Computed values

According to AM05, K4I3Cl (Pm-3m) has a m_e* of 0.37 m_0.

At the PET-OMat-S (machine-learned potential) level, Co substituting for Pd (6-fold site) in Pd2TlSe3 (P-3m1) (1 in 12) shows a substitution energy E_sub of 0.3 eV.

At the PBEsol level, a neutral Y interstitial in CaLa9Y2 (P4/mmm) (24-atom cell) shows an average DOS within approximately ±0.4 eV of the Fermi level of 1.309 states/eV per atom.

At the HSE06 level, Y2SeSTe (Imm2) shows a bulk modulus B_0 of 45 GPa.